First-principles data

When the T2-type planar fault (I3) lying on (0001) in CdS [P63mc] (with a periodicity of 54 Å) is calculated with TASK on r²SCAN geometries (remark: not checked against measurements), the computed band gap narrowing is 0.030 eV, the valence band edge relative to the perfect crystal's is 0.010 eV and the conduction band edge relative to the perfect crystal's is -0.021 eV.

We ran r2SCAN on the coherent twin boundary on (111) in CdTe [F-43m] (a rotation twin, under 2% tensile biaxial strain in the plane, repeated every 34 Å) (remark: not checked against measurements; a shift away from the gap comes only from the repetition) and found that its computed band gap narrowing is -0.011 eV, its valence band edge relative to the perfect crystal's is -0.005 eV and its conduction band edge relative to the perfect crystal's is 0.007 eV.

We ran r2SCAN on the (0001) lamella of four cubic-stacked layers in InP [P63mc] (two interfaces together, periodic repeat of 55 Å) (remark: not checked against measurements; a shift away from the gap comes only from the repetition) and found that its computed band gap narrowing is 0.027 eV, its valence band edge relative to the perfect crystal's is -0.005 eV and its conduction band edge relative to the perfect crystal's is -0.032 eV.

When the intrinsic stacking fault on (111) in ZnTe [F-43m] (repeated every 49 Å) is calculated with HSE06 on r²SCAN geometries (remark: a shift away from the gap comes only from the repetition), the computed band gap narrowing is 0.000 eV, the valence band edge relative to the perfect crystal's is 0.008 eV and the conduction band edge relative to the perfect crystal's is 0.007 eV.

We ran HSE06 on r²SCAN geometries on the CTB on (111) in AlAs [F-43m] (rotation twin, 3% compression along the plane normal, enthalpy at that constant normal stress, repeat distance 35 Å) (remark: not checked against measurements; a shift away from the gap comes only from the repetition) and found that its computed band gap narrowing is -0.049 eV, its valence band edge relative to the perfect crystal's is -0.001 eV and its conduction band edge relative to the perfect crystal's is 0.049 eV.

We ran r2SCAN on the intrinsic stacking fault on (111) in Si [Fd-3m] (repeated every 44 Å) (remark: not checked against measurements; a shift away from the gap comes only from the repetition) and found that its computed band gap narrowing is 0.038 eV, its valence band edge relative to the perfect crystal's is 0.066 eV and its conduction band edge relative to the perfect crystal's is 0.028 eV.

We ran HSE06 on r²SCAN geometries on the shifted (110) APB in CdSe [F-43m] (rigidly shifted along the boundary plane from the ideal structure, periodicity 30 Å) (remark: not checked against measurements; a shift away from the gap comes only from the repetition) and found that its computed band gap narrowing is 0.048 eV, its valence band edge relative to the perfect crystal's is 0.109 eV and its conduction band edge relative to the perfect crystal's is 0.060 eV.

When the intrinsic-type stacking fault on the (111) plane of BN [F-43m] (3% compressive strain normal to the plane, including the work done against the constant normal stress, periodic repeat of 47 Å) is calculated with TASK on r²SCAN geometries (remark: not checked against measurements; a shift away from the gap comes only from the repetition), the computed band gap narrowing is -0.044 eV, the valence band edge relative to the perfect crystal's is -0.008 eV and the conduction band edge relative to the perfect crystal's is 0.036 eV.

When the CTB on (111) in BAs [F-43m] (rotational twin, 2% biaxial compressive strain in-plane, periodic images 36 Å apart) is calculated with HSE06 on r²SCAN geometries (remark: not checked against measurements; a shift away from the gap comes only from the repetition), the computed band gap narrowing is -0.044 eV, the valence band edge relative to the perfect crystal's is 0.021 eV and the conduction band edge relative to the perfect crystal's is 0.064 eV.

We ran r2SCAN on the intrinsic-type stacking fault on the (111) plane of AlSb [F-43m] (with a periodicity of 50 Å) (remark: not checked against measurements) and found that its computed band gap narrowing is 0.031 eV, its valence band edge relative to the perfect crystal's is 0.026 eV and its conduction band edge relative to the perfect crystal's is -0.005 eV.

We ran HSE06 on r²SCAN geometries on the stacking fault denoted (5,2) in Zhdanov's notation, lying in the (0001) plane of SiC [P63mc] (4H stacking, Zhdanov indices ordered towards the Si face, with a fault periodicity of 48 Å) and found that its computed band gap narrowing is 0.590 eV, its valence band edge relative to the perfect crystal's is 0.024 eV, its conduction band edge relative to the perfect crystal's is -0.566 eV and its computed band gap without the fault is 3.139 eV.

When the coherent twin boundary on (111) in ZnSe [F-43m] (a rotation twin, under 2% tensile biaxial strain in the plane, repeated every 36 Å) is calculated with r2SCAN (remark: not checked against measurements; a shift away from the gap comes only from the repetition), the computed band gap narrowing is -0.013 eV, the valence band edge relative to the perfect crystal's is -0.005 eV and the conduction band edge relative to the perfect crystal's is 0.008 eV.